## Sr2BiTaO6 (space group P4mm, #99)
r²SCAN results
in-plane electron effective mass m*ab: 1.4 m₀
electron effective mass me* along the c direction: 0.90 m₀

## SrCo6O11 (space group P6_3/mmc, #194)
r2SCAN+U results
electron effective mass me* along the c direction: 24 m₀

## Pb3TeO4I2 (space group Amm2, #38)
r²SCAN results
electron effective mass along the a axis: 0.28 m₀
effective mass of electrons along the crystallographic b axis: 0.40 m₀
electron effective mass me* along the c direction: 1.3 m₀

## AcSbOS2 (space group P4/nmm, #129)
r2SCAN+rVV10 results
in-plane electron effective mass m*ab: 0.12 m₀
electron effective mass me* along the c direction: 9.8 m₀

## Fr2AgAuCl6 (space group I4/mmm, #139)
r2SCAN+rVV10 results
in-plane electron effective mass m*ab: 0.30 m₀

## BeP2O6 (space group P2_1/c, #14)
r²SCAN results
effective mass of electrons along the crystallographic b axis: 0.54 m₀
electron m* at 4° relative to the c axis: 0.56 m₀
effective mass of electrons at an angle of 4° to the normal of the (100) plane: 0.61 m₀

## Tl2HgI2F2 (space group C2/m, #12)
r2SCAN+rVV10 results
effective mass of electrons along the crystallographic b axis: 0.77 m₀
electron effective mass at 12° from c*: 3.6 m₀
conduction-band effective mass at 12° from the a axis: 4.5 m₀

## Pu2(CN2)3 (space group C2/m, #12)
r²SCAN results
electron effective mass me* along the c direction: 1.5 m₀
effective mass of electrons along the crystallographic b axis: 15 m₀

## C26H32N2O8 (space group P-1, #2)
r2SCAN+rVV10 results
electron effective mass along the a axis: 2.2 m₀
conduction-band effective mass at 8° to the b direction: 40 m₀

## NaZn(SO4)F (space group C2/c, #15)
r²SCAN results
me* (⊥ ab): 0.50 m₀
effective mass of electrons along the crystallographic b axis: 0.51 m₀
electron effective mass along the a axis: 0.55 m₀

## MgSbS2I (space group C2/m, #12)
r2SCAN+rVV10 results
effective mass of electrons along the crystallographic b axis: 0.20 m₀
effective electron mass at 12° to the [101] direction: 0.89 m₀
effective electron mass at 4° to the [10−1] direction: 4.1 m₀

## KYMgBr6 (space group P-31c, #163)
r2SCAN+rVV10 results
in-plane electron effective mass m*ab: 2.2 m₀
electron effective mass me* along the c direction: 8.7 m₀

## GaSbCl6 (space group P2_1/c, #14)
r2SCAN+rVV10 results
conduction-band effective mass at 7° from the a axis: 6.6 m₀
effective mass of electrons along the crystallographic b axis: 6.7 m₀
electron effective mass at 7° from c*: 14 m₀

## Zr3TiF15 (space group C2/c, #15)
r2SCAN+U results
effective electron mass at 11° to the [10−1] direction: 6.7 m₀
effective electron mass at 4° to the [101] direction: 13 m₀
effective mass of electrons along the crystallographic b axis: 14 m₀

## MnAl2(PO4)2(OH)2·8H2O (space group P-1, #2)
r2SCAN+U results
electron effective mass at 15° from c*: 0.50 m₀
effective electron mass at 8° to the [1−10] direction: 0.51 m₀
effective electron mass at 29° to the [110] direction: 0.53 m₀

## Na2Mo2O5(SeO3)2 (space group C2/c, #15)
r²SCAN results
effective mass of electrons at an angle of 4° to the normal of the (100) plane: 6.4 m₀
effective mass of electrons along the crystallographic b axis: 31 m₀
electron m* at 4° relative to the c axis: 36 m₀

## K2ScCrO4 (space group P2/m, #10)
r2SCAN+U results
effective mass of electrons at an angle of 14° to the normal of the (100) plane: 1.8 m₀
effective mass of electrons along the crystallographic b axis: 2.2 m₀
electron m* at 14° relative to the c axis: 3.0 m₀

## RbAsIF3 (space group P-1, #2)
r²SCAN results
effective electron mass at 15° to the [11−1] direction: 1.1 m₀
effective electron mass at 20° to the [1−10] direction: 2.6 m₀
effective electron mass at 19° to the [101] direction: 2.7 m₀

## TlFe2SnCl8 (space group P1, #1)
r2SCAN+U+rVV10 results
conduction-band effective mass at 8° to the b direction: 14 m₀
effective electron mass at 30° to the [1−11] direction: 36 m₀

## Sr2TeI2 (space group P-3m1, #164)
r2SCAN+rVV10 results
in-plane electron effective mass m*ab: 0.44 m₀
electron effective mass me* along the c direction: 0.77 m₀

## CsAgThSe3 (space group Cmcm, #63)
r2SCAN+rVV10 results
electron effective mass along the a axis: 0.61 m₀
effective mass of electrons along the crystallographic b axis: 1.8 m₀
electron effective mass me* along the c direction: 2.8 m₀

## KCa2BiCl8 (space group P2/m, #10)
r2SCAN+rVV10 results
me* along [10−1]: 0.38 m₀
effective electron mass at 2° to the [101] direction: 6.4 m₀

## Rb2TlErF6 (space group P2_1/c, #14)
r²SCAN results
effective mass of electrons along the crystallographic b axis: 1.4 m₀
electron m* at 4° relative to the c axis: 1.6 m₀
effective mass of electrons at an angle of 4° to the normal of the (100) plane: 1.7 m₀

## SrHoCuS3 (space group Cmcm, #63)
r²SCAN results
electron effective mass along the a axis: 0.37 m₀
effective mass of electrons along the crystallographic b axis: 0.88 m₀
electron effective mass me* along the c direction: 0.99 m₀